Rh [Fm-3m], substitutional bromine
functional: r2SCAN + defect scattering theory
residual resistivity in the dilute limit: 4.35 μΩ cm per at.%

zinc-blende SiC, substitutional manganese impurity at the carbon site, charge state +1, 2 unpaired electrons, off-site Mn resembling a vacancy-interstitial pair, free-carrier scattering neglected, defect concentration 1 × 10²⁰ cm⁻³
functional: HSE06 (partly with r2SCAN force constants) + T-matrix and Boltzmann transport
remark: the same calculation in r2SCAN missed its lab check on dopants that give free carriers; the defect's scattering is probably a little low; leaves out scattering by the defect's spin or reorientation; may not be converged in the phonon mesh; from a small supercell, whose images affect the defect strongly
lattice thermal conductivity at 300 K (with only the defect's force-constant change): 230 W/(m K)

the gas-phase dissociation GeBr2 → GeBr + Br
functional: r2SCAN-D4//ωB97X-D3(BJ)
remark: not checked against measurements
bond dissociation energy at 0 K: 3.51 eV

In + La system (two neutral atoms in free space), state: lowest found, energy reference: free atoms
functional: scalar-relativistic MP2
remark: not checked against measurements
interaction energy (0.45 Å apart): 4966.5 eV
interaction energy (0.5 Å apart): 3651.0 eV
interaction energy (0.6 Å apart): 2017.6 eV
interaction energy (0.7 Å apart): 1191.3 eV
interaction energy (0.8 Å apart): 750.0 eV
interaction energy (0.9 Å apart): 472.8 eV

amorphous 2:3:1 indium-gallium-zinc oxide, O vacancy (charge +1; the missing O was bonded to 1 In and 2 Ga; nearest metals Ga at 1.7 Å, In at 2.1 Å, Ga at 2.3 Å, Ga at 3.2 Å and Ga at 3.7 Å)
functional: DFT-r2SCAN
remark: not checked against measurements; a learned potential made the glass; this form is never the stable one in HSE06
standard deviation of the whole ESR pattern from In, Ga and H hyperfine splittings: 109.5 mT
standard deviation of the whole ESR pattern from In, Ga and H hyperfine splittings (without the nucleus that adds most): 39.0 mT
participation ratio of the spin (as a share of a cell of about 170 atoms): 0.034

tetragonal ZrO2, substitutional indium impurity at the zirconium site
functional: DFT-HSE06
remark: this charge state isn't settled
distance from the In atom to its nearest neighbour, O (charge +1): 2.09 Å
displacement of the In atom from the lattice site (charge +1): 0.04 Å
distance from the In atom to its nearest neighbour, O (charge -1): 2.11 Å
displacement of the In atom from the lattice site (charge -1): 0.01 Å
distance from the In atom to its nearest neighbour, O (charge -3): 2.45 Å
displacement of the In atom from the lattice site (charge -3): 0.00 Å

α-Al2O3 [R-3c], interstitial W, charge 0, atom: Al with 6 O at 1.82 to 2.21 Å and 1 W at 2.24 Å, 2.2 Å from the defect
functional: HSE06 ΔSCF on r2SCAN geometries
remark: such values missed their lab check, which had only other elements
core-level Al 2p binding-energy shift (relative to the perfect crystal): -1.11 eV

MgCp2 adsorbed on Ru(0001), with a quarter layer of O in hcp hollows (2×2), undissociated, 0.99 molecules/nm²
functional: r2SCAN+rVV10
remark: not checked against measurements; partly dissociated, with a bond stretched by over 18%
adsorption energy (negative if bound): -1.98 eV

Al(CH3)ClF* dissociation to Al(CH3)Cl* + F* on the RhAl(110) surface exposing both Al and Rh
functional: optB88-vdW//rev-vdW-DF2
remark: this method puts whole depositions too far uphill
reaction energy (each species adsorbed separately): 0.68 eV

interstitial H in amorphous In-Ga-Zn oxide (In:Ga:Zn = 10:1:1), charge -1, as a hydroxyl whose O is bonded to In at 2.19 Å, In at 2.39 Å, In at 2.42 Å, with the next O 2.38 Å from H
functional: DFT-r2SCAN
remark: a learned potential made the glass; this method's wavenumbers just missed their lab check
harmonic O-H stretch wavenumber: 3556 cm-1
O-H bond length: 0.972 Å
Bader charge of H: 0.52 e

an isolated pair of neutral H and S atoms, lowest electronic state found, relative to the separate atoms
functional: scalar-relativistic CCSD(T)
remark: not checked against measurements
interaction energy (0.05 Å apart): 3331.5 eV
interaction energy (0.07 Å apart): 2141.2 eV
interaction energy (0.1 Å apart): 1286.5 eV
interaction energy (0.125 Å apart): 908.7 eV
interaction energy (0.15 Å apart): 671.7 eV
interaction energy (0.2 Å apart): 405.1 eV

interstitial H in amorphous In-Zn oxide (In:Zn = 5:1), 174-atom sample no. 4, Fermi level at the conduction band minimum, against ½H2
functional: HISS
remark: a learned potential made the glass; the activation energy is too high, to judge by measurements
lowest formation energy plus long-range migration barrier (charge +1): 0.29 eV

perovskite SrTiO3 with 2 Y for Sr and 2 Al for Ti in 8 formula units, one quasi-random cell, stress-free, space group P1, pseudocubic axes a ≤ b ≤ c, single domain at 0 K and fixed strain
functional: DFT-PBEsol
remark: the same calculation in r2SCAN+rVV10 missed its lab check; the cell is polar, so this may be a frozen ferroelectric's response; omits the quantum motion that keeps real SrTiO3 non-polar
permittivity between fields of ±1 MV/cm (along a): 90.0
polarization induced by 1 MV/cm (along a, in the stiffer sense): 6.88 μC/cm²
energy density stored at 1 MV/cm (along a, in the stiffer sense): 3.12 J/cm³
polarization induced by 1 MV/cm (along a, in the softer sense): 8.88 μC/cm²
energy density stored at 1 MV/cm (along a, in the softer sense): 4.22 J/cm³

gas-phase electron-impact dissociative ionization e + InF(OH) → In(OH)⁺ + F + 2e
functional: CCSD(T)//ωB97X-D3(BJ)
remark: not checked against measurements
thermochemical threshold energy at 0 K: 11.97 eV

amorphous 3:2:1 indium-gallium-zinc oxide, Ga atom (neighbours O at 1.83, 1.83, 1.86 and 1.93 Å; nearest metal In at 2.95 Å; 4.88 Å from the defect) at an O vacancy (charge +1; the missing O was bonded to 1 In, 1 Ga and 1 Zn; nearest metals In at 2.2 Å, Ga at 2.5 Å, Zn at 2.6 Å, Zn at 2.7 Å and In at 3.4 Å)
functional: DFT-r2SCAN
remark: a learned potential made the glass; it may ionize in a larger cell; this form is never the stable one in HSE06
net s spin on the atom (in its PAW sphere): 0.007 electrons
net p spin on the atom (in its PAW sphere): 0.003 electrons
net d spin on the atom (in its PAW sphere): 0.001 electrons

bare Ir(111) surface, surface Ir atom (bonded to H and 9 Ir; 0.1 Å above the adsorbate-free surface's top heavy atom) beside reacted HI (split into I (on Ir) and H (on Ir)), surface coverage 0.98 nm⁻²
functional: r2SCAN ΔSCF on r2SCAN+rVV10 geometries
remark: its lab check passed, but had no case like this; other products may be lower
core-level Ir 4f7/2 binding energy (from the Fermi level, calibrated to one measured line): 60.53 eV
core-level Ir 4f7/2 binding-energy shift (relative to the substrate's own line): -0.28 eV
initial-state part of the Ir 4f7/2 shift (relative to the substrate's own line): -0.45 eV
final-state (screening) part of the Ir 4f7/2 shift (relative to the substrate's own line): 0.17 eV

GaP [P6_3mc], inversion boundary (IDB* model) with (10-10) boundary plane
functional: LDA on r2SCAN geometries
remark: not checked against measurements
fault energy: 260 mJ/m²

gas-phase reaction InH3 → InH2 + H
functional: CCSD(T)//PBE0-D3(BJ)
remark: not checked against measurements
bond dissociation enthalpy at 298 K: 301.3 kJ/mol

dissociation of an isolated SiCl2Br2 molecule into SiClBr2 and Cl⁻ upon capture of a free electron
functional: r2SCAN-D4//ωB97X-D3(BJ)
remark: not checked against measurements
thermochemical threshold energy at 0 K: 0.84 eV

a-InGaO (In:Ga = 1:5), In atom (bonded to 5 O; to 6 O without the defect; 2.03 Å from the defect) at an O vacancy (charge +2; the missing O was bonded to 1 In and 3 Ga; nearest metals In at 2.0 Å, Ga at 2.2 Å, Ga at 2.4 Å, Ga at 2.8 Å and Ga at 3.3 Å)
functional: DFT-r2SCAN
remark: such values missed their lab check, which had only other elements; a learned potential made the glass; includes a lasting rearrangement of the glass
quadrupole coupling C_Q of ¹¹⁵In: 307 MHz
field-gradient asymmetry η: 0.59

W [Im-3m], Nb on W's site at the ⟨100⟩ edge dislocation, Burgers vector ⟨100⟩, line along ⟨011⟩, glide plane (011), one defect per 8.9 Å of line
functional: DFT-PBEsol
distance from Nb to its nearest atom (in the bulk): 2.74 Å
Löwdin charge of Nb (in the bulk): 0.08 e

gaseous InMe2(CF3)
functional: PBE0-D3(BJ)
dipole moment: 3.60 D
HOMO energy: -7.59 eV
calculated HOMO-LUMO gap: 6.03 eV
zero-point energy: 219.5 kJ/mol
standard entropy at 298 K: 451 J/(mol K)
harmonic wavenumber of the strongest infrared band: 1057 cm-1

monoclinic Hf0.5Zr0.5O2 (P21/c) with uncompensated O vacancies on 1.56% of O sites, fully relaxed, single Hf16Zr16O63 SQS
functional: DFT (LDA)
remark: not checked against measurements
shortest edge of the pseudocubic cell: 5.063 Å
middle edge of the pseudocubic cell: 5.166 Å
longest edge of the pseudocubic cell: 5.214 Å

Cr + Xe system (two neutral atoms in free space), unrestricted formalism, lowest electronic state obtained
functional: scalar-relativistic r2SCAN
net number of unpaired spins (2.2 Å apart): 6
net number of unpaired spins (2.4 Å apart): 6
net number of unpaired spins (2.6 Å apart): 6
net number of unpaired spins (2.8 Å apart): 6
net number of unpaired spins (3 Å apart): 6
net number of unpaired spins (3.25 Å apart): 6

polar orthorhombic (Pca21) HfO2 with Be on 6.25% of the cation sites and compensating vacancies on 3.12% of the O sites, fully relaxed, single Hf30Be2O62 SQS
functional: r2SCAN+rVV10
remark: not checked against measurements
Hill bulk modulus: 207 GPa
Hill shear modulus: 100 GPa

gas-phase ion-pair dissociation e⁻ + RuO2Br → RuO2⁺ + Br⁻ + e⁻
functional: r2SCAN-D4//ωB97X-D3(BJ)
remark: not checked against measurements
thermochemical threshold energy at 0 K: 9.63 eV

elementary step H2O(ads) + Cl(ads) → HCl(ads) + OH(ads) on the Si-terminated (111) surface of CoSi2
functional: RPBE//rev-vdW-DF2
remark: a lower minimum lies just before the saddle; no saddle was found on the path; the top lies below the separated reactants or products
energy of the proposed path's top above the separately adsorbed reactants: 0.13 eV

(NH2 + H)/Si(100)-(2×1) with one pair on every dimer and all pairs oriented alike along the row, band of the N-H stretch of weakly hydrogen-bonded NH bonded to Mo and Si (one mode per cell) at the reacting site after the step N-H* + MoO2Cl2 → N-MoO2Cl* + HCl, 1.2 nm² surface cell
functional: r2SCAN+rVV10
remark: not checked against measurements; this method's intensities are noisy on Si and Ge, and weak ones by twofold or more; the product may have lower forms
infrared intensity (per cell, field normal to the surface): 7.9 km/mol

interstitial O in amorphous In-Ga oxide (In:Ga = 3:1), at a site where it rests at charge 0 as a peroxide ion, with O bonded to In at 2.20 Å, In at 2.24 Å, and O bonded to Ga at 1.89 Å, In at 2.14 Å, Fermi level at the conduction band minimum, against ½O2
functional: DFT-HSE06
remark: a learned potential made the glass; not checked against measurements, and a related check on crystals missed; a single hole may be bound too weakly; one site in one model
formation energy (charge -1): 0.41 eV

gaseous CoH(CO), name: carbonylhydridocobalt
functional: CCSD(T)//ωB97X-D3(BJ)
remark: not checked against measurements; a ground state's spin is unsure
adiabatic ionization energy: 8.27 eV

amorphous InGaZnO4, O atom (bonded to 2 In, 1 Ga and 1 Zn; 3.91 Å from the defect) at an O vacancy (charge +2; the missing O was bonded to 1 In and 2 Ga; nearest metals Ga at 1.9 Å, Ga at 2.2 Å, In at 2.3 Å, Zn at 2.8 Å and Zn at 2.9 Å)
functional: HSE06 on r2SCAN geometries
remark: such values missed their lab check; a learned potential made the glass
quadrupole coupling C_Q of ¹⁷O: 5.14 MHz

aqueous [Cu(CH5N)(H2O)5]²⁺ ion, octahedral, doublet, ligand bound by 1 amine N; ligand, in any protonation state: methylamine
functional: ωB97M-V/SMD//B3LYP-D4 with 12 explicit outer waters
total intrinsic atomic orbital charge on the outer waters: 0.48 e